Calculated properties

[r2SCAN] Mg2Cu3Zn [P63/mmc]: calculated density = 5.86 g/cm³, energy relative to the most stable decomposition products = -3 meV atom⁻¹, cohesive energy (E_coh) = 2.94 eV/atom, density of states at the Fermi level = 0.34 per eV per atom
[r2SCAN] InNb3S6 [P-62m]: calculated density = 4.68 g/cm³, energy relative to the most stable decomposition products = 12 meV atom⁻¹, cohesive energy (E_coh) = 5.13 eV/atom, density of states at the Fermi level = 0.39 per eV per atom
[r2SCAN+rVV10] PbHfS3 [Pnma]: calculated density = 7.02 g/cm³, energy relative to the most stable decomposition products = 38 meV atom⁻¹, cohesive energy (E_coh) = 5.14 eV/atom; vs experimental value: density = 6.84 g/cm³ (orthorhombic, X-ray density)
[r2SCAN] B6MoNb2 [R-3m]: calculated density = 7.05 g/cm³, energy relative to the most stable decomposition products = 77 meV atom⁻¹, cohesive energy (E_coh) = 6.77 eV/atom, density of states at the Fermi level = 0.40 per eV per atom